Simulation summary

compound  system  theory  remark  result
clean Ge(100)-p(2×2) surface with asymmetric dimers  I atom (bonded to Hf, and to Ge of the surface; I-Hf 2.75 Å, I-surface Ge 2.90 Å) of intact adsorbed HfI4, at a coverage of 0.78/nm²  PBEsol ΔSCF on r2SCAN+rVV10 geometries  its lab check passed, but had no case like this  core-level I 3d5/2 binding energy (from the vacuum level of the adsorbate-free surface, calibrated to one measured line) 625.24 eV
bare monoclinic HfO2(-111)  I atom (in I3Ti; bonded to Ti, and to 2 Hf of the surface) of reacted TiI4 (split into I3Ti (on Hf and O) and I (on Hf)), coverage 0.76 per nm²  HSE06 ΔSCF on r2SCAN+rVV10 geometries  its lab check passed, but had no case like this; other products may be lower  core-level I 3d5/2 binding energy (from the vacuum level of the adsorbate-free surface, calibrated to one measured line) 624.84 eV
clean CoSi₂(111) surface with Si–Co–Si trilayer termination  I atom (bonded to Si, and to Si and Co of the surface; one of 2 alike) of intact adsorbed SiI4, at a coverage of 0.91/nm²  r2SCAN ΔSCF on r2SCAN+rVV10 geometries  its lab check passed, but had no case like this; at best metastable, as a reacted form is lower  core-level I 3d5/2 binding energy (from the Fermi level, calibrated to one measured line) 619.76 eV
amorphous Si₂N₂O with surface densities of 1.7 NH₂, 3.4 OH and 3.4 NH per nm²  I atom (bonded to Hf) of intact adsorbed HfI4, at a coverage of 0.85/nm²  PBEsol ΔSCF on r2SCAN+rVV10 geometries  its lab check passed, but had no case like this; one small patch, and a learned potential made the glass; the surface is metastable, as it has a lower form; a bond of the surface opens  core-level I 3d5/2 binding energy (from the vacuum level of the adsorbate-free surface, calibrated to one measured line) 623.17 eV